First-principles data

- HfFe$_{2}$F$_{8}$(110) [I$\bar{4}$2m], 10.4-Å-thick slab: HSE average nearest-neighbour interatomic distance 1.999 Å, film thickness (nucleus to nucleus) 10.14 Å, shortest interatomic contact 1.809 Å
- In2AlF6 [C2/m]: MS1 density of states within about 0.4 eV of the Fermi energy 0.056 states/eV per atom
- In$_{4}$ZnCa(110) [Cmcm], 8.6-Å-thick slab: LDA electron work function 3.5 eV
- Mg$_{4}$Te$_{3}$SO$_{16}$ [P$\bar{4}$3m]: GGA-PBEsol volume per atom 25 A^3/atom
- In$_{3}$CuSr(100) [I4mm], 6.7-Å-thick slab: r2SCAN+SOC electron work function 3.7 eV
- WMn2 [Fd-3m], neutral W vacancy, 24-atom cell, W-rich: OFR2 (remark: doubtful: it includes the strain energy of another functional's geometry) E$_{f}$ 3.7 eV
- Si$_{8}$C$_{5}$Ge$_{3}$ [Cm], substitutional P impurity at the Ge site (site 1 of 3), substitution level 1/6: r²SCAN ΔE$_{sub}$ -0.8 eV
- Hf2ZrTaFe8 [P3m1], neutral Hf vacancy (next to 12 Fe, 3 Hf and 1 Ta), 36-atom cell: r²SCAN density of states within about 0.4 eV of the Fermi energy 0.628 states/eV per atom, spin polarisation in the vicinity of the Fermi level -7.21 %, total spin magnetic moment of the cell 44.25 μ_B, max. atomic spin moment m$_{s}$ 2.574 μ_B
- Ga$_{4}$Pt$_{5}$Ba$_{2}$ [Fmmm], neutral Pt vacancy (site 2 of 3), periodic cell with 33 atoms: r2SCAN+SOC density of states within about 0.4 eV of the Fermi energy 0.396 states/eV per atom
- GaCu$_{2}$Ni$_{3}$(11$\bar{2}$0) [P$\bar{3}$m1], 7.9-Å-thick slab: HSE12s electron work function 4.6 eV
- Ni$_{2}$PdSi$_{4}$ [R$\bar{3}$m]: HSE (remark: doubtful) density of states within about 0.4 eV of the Fermi energy 0.207 states/eV per atom
- Mo$_{2}$W$_{4}$VTa [P$\bar{4}$m2], neutral W vacancy (site 3 of 3), 32-site supercell, all Δμ = 0 relative to the elemental phases: r2SCAN+D3(BJ)-ATM E$_{f}$ 4.2 eV
- Cr$_{3}$WHf$_{2}$ [R$\bar{3}$m], substitutional Zr impurity at the Hf site, 25% Zr substitution: r2SCAN+rVV10 density of states within about 0.4 eV of the Fermi energy 0.609 states/eV per atom
- Cd$_{3}$SbBr$_{3}$ [Pm$\bar{3}$m]: r²SCAN mass density 5.815 g/cc, average nearest-neighbour interatomic distance 2.922 Å, a-axis length 5.843 Å, avg. distance from Cd to its 6 NNs 2.922 Å
- B$_{4}$P$_{3}$Sb [Amm2], neutral native Sb interstitial, periodic cell with 64 atoms: r²SCAN (remark: doubtful: the moment doesn't fit the electron count, so bands are partly filled on this k-mesh) total spin magnetic moment of the cell 0.750 μ_B, max. atomic spin moment m$_{s}$ 0.129 μ_B
- MnTe$_{2}$ [Cmcm], neutral Mn vacancy, Te-rich environment, 24 atoms per supercell: rVV10 E$_{f}$ 0.6 eV
- Lu$_{2}$SrO$_{4}$ [I4$_{1}$/amd], substitutional S impurity at the O site, substitution level 1/16: r²SCAN a-axis length 6.870 Å, c-axis lattice parameter 9.699 Å, avg. dopant–NN distance (4 neighbors) 2.671 Å, relative change in volume per atom 2.373 %
- MoMn2B4 [Immm]: HSE density of states within about 0.4 eV of the Fermi energy 0.246 states/eV per atom, spin polarisation in the vicinity of the Fermi level 13.34 %, max. atomic spin moment m$_{s}$ 2.991 μ_B
- YRu2Ge2 [I4/mmm], (100) surface, 4.2 Å film: r²SCAN density of states within about 0.2 eV of the Fermi energy 0.977 states/eV per atom
- KTlI2 [R-3m]: LDA volume per atom 39 A^3/atom
- Ga$_{2}$Co$_{3}$Y [P6/mmm], neutral native Ga interstitial, periodic cell with 36 atoms: HSE density of states within about 0.4 eV of the Fermi energy 0.272 states/eV per atom
- AuPdTi(110) [I4mm], 9.4-Å-thick slab: r²SCAN electron work function 4.6 eV
- Zn$_{3}$Cu$_{2}$Pt [P$\bar{3}$m1]: r²SCAN (remark: doubtful) density of states within about 0.4 eV of the Fermi energy 0.271 states/eV per atom
- tetragonal Nb$_{4}$N$_{3}$, substitutional Pb impurity at the Nb site (5-fold site), 5% Pb substitution: GGA-PBEsol a-axis length 4.401 Å, c-axis lattice parameter 8.599 Å, avg. dopant–NN distance (5 neighbors) 2.473 Å, relative change in volume per atom 1.985 %